Cu5ZnAl2 (space group #65) (on the lattice of Ni5ZnAl2) was studied in DFT (LDA), where its density of states N(E) averaged over approximately EF ± 0.2 eV equals 0.229 states/eV per atom.
Within rSCAN, ordered Sn0.375Ge0.625 (space group #115) is found to have a calculated bandgap energy of 0.0 eV.
In3Ga3As4Bi2 (space group P3m1) was studied in DFT-r2SCAN, where its ρ_calc equals 6.139 g/cm³, its mean NN distance equals 2.590 Å, its a equals 4.313 Å, its c-axis lattice parameter equals 21.35 Å and its average of the 4 shortest interatomic distances from the Bi site equals 2.767 Å.
ordered In0.5Ga0.5N (space group #166) (at 1.5 GPa) was studied in DFT-PBEsol, where its min. optical phonon freq. at Γ (imag. as negative) equals 129.3 cm⁻¹, its direction-averaged lattice contribution to the thermal conductivity at room temperature equals 6.003 W/m-K, its basal-plane (⊥ c) lattice thermal conductivity at room temperature equals 5.529 W/m-K, its phonon thermal conductivity along the c-axis at room temperature equals 6.952 W/m-K and its κl,avg (300 K, no isotope scattering) equals 6.015 W/m-K.
Within EAM (force field), Ag3Al5 (space group #38) (remark: doubtful: it relaxed to a cell whose proportions differ from the given one's by over 8%; without LO-TO splitting) is found to have a highest optical phonon frequency at Γ of 271 cm⁻¹.
AgCu2GaO4 (space group #121) was studied in PBEsol+U, where its largest local magnetic moment (spin contribution) equals 0.696 Bohr magnetons.
SrAgLiSi2 (space group I-4m2) was studied in SevenNet-l3i5 (machine-learned potential), where its formation energy per atom equals -0.3 eV atom⁻¹.
ordered Ga0.5Al0.5P0.5As0.5 (space group #160) (-2% uniaxial strain along [0001]) was studied in HLE16, where its calculated bandgap energy equals 1.7 eV.
NaCaAlH6 (space group #216) was studied in PET-OMAD-S+D3(BJ) (machine-learned potential), where its longitudinal wave velocity of the polycrystalline aggregate equals 7.154 km s⁻¹, its S-wave velocity of the polycrystalline material equals 4.327 km s⁻¹ and its elastic-constant Debye temperature TD equals 677.1 K.
Within DFT-PBEsol, WRuSiGe3 (space group #8) is found to have a longitudinal wave velocity of the polycrystalline aggregate of 5.631 km s⁻¹, a S-wave velocity of the polycrystalline material of 3.205 km s⁻¹ and an elastic-constant Debye temperature TD of 436.4 K.
When unstrained Co2MnGa (L21, Fm-3m) is measured, the ordered moment is 3 μB (for Mn). Within DFT-r2SCAN, Heusler Co2MnGa (space group Fm-3m) (+1.6% uniaxial strain along [110], other dimensions held) is found to have a density of states N(E) averaged over approximately EF ± 0.2 eV of 0.729 states/eV per atom, an average Fermi velocity of 2.265 10⁵ m/s, a DOS spin polarization near EF of 6.50 %, a largest local magnetic moment (spin contribution) of 3.046 Bohr magnetons, an elastic strain energy of 3.444 meV atom⁻¹ and a uniaxial stress (+ tensile, − compressive) of 5.447 GPa.
Ca2IrNi (space group R3m) was studied in HSE06+D3(BJ), where its calculated bandgap energy equals 0.0 eV.
Within mTASK, Mg3BeH4F4 (space group #5) (remark: doubtful) is found to have a directional harmonic mean hole mass ⟨1/mh*⟩⁻¹ of 4.540 m₀.
Hg3Ga3SbAs2Te3 (space group #8) was studied in DFT-r2SCAN, where its average volume per atom equals 30 A^3/atom.
KHI2 (space group #166) was studied in DFT-HSE06, where its calculated minimum direct band gap equals 4.737 eV, its G_VRH equals 1.40 GPa, its isotropic Young's modulus in the Voigt–Reuss–Hill (VRH) scheme equals 3.94 GPa, its elastic stiffness constant C11 equals 7.96 GPa, its elastic stiffness constant C12 equals 5.50 GPa and its elastic stiffness constant C13 equals 6.92 GPa.
La2Al2Se (space group #166) was studied in DFT-PBEsol, where its min. optical phonon freq. at Γ (imag. as negative) equals 103.5 cm⁻¹, its e-ph resistivity at room temperature (I ∥ ab) equals 41.94 uOhm cm, its phonon contribution to the c-axis resistivity at room temperature equals 42.39 uOhm cm, its electron-phonon coupling strength λ equals 0.253 and its mean free path of electrons at room temperature equals 9.791 nm.